Simulation summary

InAlO3 (space group #221) by DFT (LDA) => ρ 6.501 g cm⁻³, average nearest-neighbour interatomic distance 1.974 angstrom, a-axis lattice constant 3.646 angstrom, average In-site bond length (12 nearest neighbors) 2.578 angstrom
Ta3Zr2N5 (space group #166) by DFT-PBE => ρ 11.72 g cm⁻³, average nearest-neighbour interatomic distance 2.222 angstrom, a-axis lattice constant 3.168 angstrom, cell length c 38.91 angstrom, average Ta-site bond length (6 nearest neighbors) 2.211 angstrom
TiAl2 (space group #139) by DFT-PBE => ρ 3.465 g cm⁻³, average nearest-neighbour interatomic distance 2.807 angstrom, a-axis lattice constant 2.882 angstrom, cell length c 11.75 angstrom, average Ti-site bond length (10 nearest neighbors) 2.822 angstrom [measured: TiAl2 (I41/amd): density = 3.512 g/cm³ (X-ray density)]
alpha-Ta2C (space group P-3m1) by DFT-PBE => ρ 14.84 g cm⁻³, average nearest-neighbour interatomic distance 2.195 angstrom, a-axis lattice constant 3.121 angstrom, cell length c 4.960 angstrom, average Ta-site bond length (3 nearest neighbors) 2.195 angstrom [measured: density = 15.1 g/cm³ (298 K), a = 3.1, c = 4.93 Å (hexagonal)]
MgCd2ZnSe4 (space group #44) by DFT-r2SCAN => ρ 4.916 g cm⁻³, average nearest-neighbour interatomic distance 2.540 angstrom, a-axis lattice constant 8.419 angstrom, lattice constant b 8.460 angstrom, cell length c 11.96 angstrom
Ba2TiZrO6 (space group #123) by DFT-PBE => ρ 6.009 g cm⁻³, average nearest-neighbour interatomic distance 2.203 angstrom, a-axis lattice constant 5.823 angstrom, cell length c 4.154 angstrom, average Ba-site bond length (12 nearest neighbors) 2.921 angstrom
NbZrSi2O8 (space group #119) by DFT-PBE => ρ 4.622 g cm⁻³, average nearest-neighbour interatomic distance 1.724 angstrom, a-axis lattice constant 6.661 angstrom, cell length c 5.964 angstrom, average Nb-site bond length (8 nearest neighbors) 2.182 angstrom
Mg4ZrHfO8 (space group #12) by DFT-PBEsol => ρ 5.016 g cm⁻³, average nearest-neighbour interatomic distance 2.031 angstrom, a-axis lattice constant 10.68 angstrom, lattice constant b 6.037 angstrom, cell length c 6.276 angstrom, lattice angle β of the conventional cell 125.9 °